| Formula | Space group | Case | Method | Remark | Result |
|---|---|---|---|---|---|
| trigonal Bi2Te | P-3m1, trigonal | - | r²SCAN+D4 | - | ΔEf 0.00 eV atom⁻¹ |
| monoclinic LuNa3F6 | P2_1/m, monoclinic | - | r²SCAN | - | static dielectric constant κ 10.1 |
| CdLu2S4 thiospinel | - | - | r²SCAN, of the electrons alone, at long wavelengths | - | optical anisotropy Δn 0.000; refractive index 2.386 |
| trigonal WLuSe2Br3 | P-3, trigonal | - | HSE06 | - | calculated VBM–CBM gap 1.62 eV |
| orthorhombic LaBN2 | Cmc2_1, orthorhombic | - | r²SCAN | without LO-TO splitting | ω_max(Γ) 1215 cm-1 |
| rhombohedral PbTiB2O6 | R-3, rhombohedral | - | HSE06, of the electrons alone, at long wavelengths | - | optical anisotropy Δn 0.100; refractive index 2.064 |
| tetragonal Bi2Pt2Cs | I4/mmm, tetragonal | wavelength: 1550, thickness: 10 | PBE, from the optical spectrum | - | intraband plasma frequency 4.00 eV |
| rhombohedral NbHf2HS6 | R3m, rhombohedral | - | r²SCAN+rVV10 | - | magnetization M 0.00 μB per atom |
| orthorhombic SrCsPSe2S2 | Pnma, orthorhombic | - | DD-r²SCANH with spin-orbit coupling | - | lowest direct band-to-band transition energy minus band gap in DD-r2SCANH 0.06 eV |
| rhombohedral In2Bi2Te2Se3 | R-3m, rhombohedral | - | optB86b-vdW | - | average volume per atom 31.6 Å3/atom |
| monoclinic CuKCO3 | P2_1/m, monoclinic | - | r²SCAN+rVV10 with independent particles and HSE06's gap, where absorption reaches 1 per μm | 0.56 eV above the gap | absorption onset (α = 1 μm⁻¹) 3.87 eV |
| cubic VKCs2F6 | Fm-3m, cubic | - | PET-OMat, quasi-harmonic to first order (on a structure that the potential relaxed and DFT didn't) | - | αL (directional avg., 300 K, ML potential) 28.3 ×10⁻⁶ K⁻¹; mean Grüneisen constant at 300 K using a machine-learned force field 1.41; lattice thermal expansion coefficient (1/a)(da/dT) at 300 K with an ML potential 28.3 ×10⁻⁶ K⁻¹; b-axis CTE at 300 K (ML potential) 28.3 ×10⁻⁶ K⁻¹; linear thermal expansion coefficient αc at 300 K calculated with a machine learning interatomic potential 28.3 ×10⁻⁶ K⁻¹ |
| hexagonal Ir2Cs3Br9 | P6_3/mmc, hexagonal | element: Cs | r²SCAN | - | minimum frequency of the Γ-point optical and cell-doubling zone-boundary phonons (r2SCAN) 8 cm-1 |
| trigonal BaK2O2 | P-3m1, trigonal | - | r²SCAN, of the electrons alone, at long wavelengths | - | optical anisotropy Δn 0.045; refractive index 1.827 |
| NaAg3Sc4S8 | P-3m1 | - | r²SCAN+rVV10 | - | D_calc 4.24 g/cm3; energy relative to competing phases 11 meV/atom; cohesive energy per atom 4.83 eV atom⁻¹ |
| hexagonal PtLaSi | P6_3/mmc, hexagonal | - | PBEsol | - | electron-phonon-coupling-weighted log-average phonon energy 10.2 meV; defect-free London length λL 65 nm; ξ0 (clean limit) 28 nm; Fermi-surface variation of the superconducting energy gap Δ 29 %; twice the first moment of the Eliashberg function α²F(ω) 225 meV² |